compound & space group & system & functional & remark & result \\
\hline
monoclinic La₂MgPtO₆ & #14 & point defect Pt_La & r²SCAN with HSE06 band edges & - & unpaired electron count at charge +1 0.00; unpaired electron count at charge 0 1; unpaired electron count at charge -1 0.00; unpaired electron count at charge -2 1; unpaired electron count at charge -3 0.00 \\
trigonal BaGeTeO₆ & #149 & point defect V_Ba & r²SCAN with HSE06 band edges & - & unpaired electron count at charge +4 0.00; unpaired electron count at charge +3 1; unpaired electron count at charge -1 1; unpaired electron count at charge -2 0.00 \\
trigonal BiI₃ & #162 & point defect Se_I & r²SCAN+rVV10 with HSE06 band edges & - & unpaired electron count at charge +1 0.00; unpaired electron count at charge 0 1; unpaired electron count at charge -1 0.00 \\
rhombohedral Li₈PbO₆ & #148 & point defect Sb_Pb & r²SCAN with HSE06 band edges & further charges may be stable & unpaired electron count at charge +1 0.00; unpaired electron count at charge 0 1 \\
rhombohedral SbSiTe₃ & #148 & point defect I_Te & r²SCAN+rVV10 with HSE06 band edges & - & unpaired electron count at charge +1 0.00; unpaired electron count at charge 0 1; unpaired electron count at charge -1 0.00 \\
alpha-Si₃N₄ & - & point defect Ga_Si, direct coordinates 0.09 0.83 0.29, Wyckoff symbol 6c & r²SCAN with HSE06 band edges & further charges may be stable & unpaired electron count at charge 0 1; unpaired electron count at charge -1 0.00 \\
BaSrZn2O2Se2 & P3m1 & Cr on Zn's site, site 1c at 2/3 1/3 0.77 & r²SCAN with HSE06 band edges & further charges may be stable & unpaired electron count at charge +2 2; unpaired electron count at charge +1 3; unpaired electron count at charge 0 4; unpaired electron count at charge -1 5 \\
monoclinic Ba₂Sn₃O₈ & #12 & point defect La_Ba & r²SCAN with HSE06 band edges & further charges may be stable & unpaired electron count at charge +1 0.00; unpaired electron count at charge 0 1 \\
tetragonal Ag₂MgGeS₄ & #82 & point defect N_S & r²SCAN with HSE06 band edges & - & unpaired electron count at charge 0 1; unpaired electron count at charge -1 0.00 \\
A-type Y₂O₃ & - & point defect Zr_Y & r²SCAN with HSE06 band edges & - & unpaired electron count at charge +1 0.00; unpaired electron count at charge 0 1; unpaired electron count at charge -1 0.00 \\
rhombohedral BaSb₂B₂O₇ & #155 & point defect K_Ba & r²SCAN with HSE06 band edges & further charges may be stable & unpaired electron count at charge 0 1; unpaired electron count at charge -1 0.00 \\
tetragonal Ba₂ZnN₂ & #139 & point defect Al_Zn & r²SCAN with HSE06 band edges & - & unpaired electron count at charge +1 0.00; unpaired electron count at charge 0 1 \\
orthorhombic BaY₂O₄ & #62 & point defect Baᵢ & r²SCAN with HSE06 band edges & further charges may be stable & unpaired electron count at charge +2 0.00; unpaired electron count at charge +1 1 \\
γ-GaSe & #160 & point defect Br_Se, Wyckoff site 3a, x = 0, y = 0, z = 0.29 & r²SCAN+rVV10 with HSE06 band edges & - & unpaired electron count at charge +1 0.00; unpaired electron count at charge 0 1; unpaired electron count at charge -1 0.00 \\
zinc-blende GaN & #216 & point defect Fe_Ga & r²SCAN with HSE06 band edges & - & unpaired electron count at charge +2 3; unpaired electron count at charge +1 4; unpaired electron count at charge 0 5 \\
monoclinic BaZn₂(PO₄)₂ & #14 & point defect Zn_Ba & r²SCAN with HSE06 band edges & - & unpaired electron count at charge +1 1; unpaired electron count at charge 0 0.00; unpaired electron count at charge -2 0.00 \\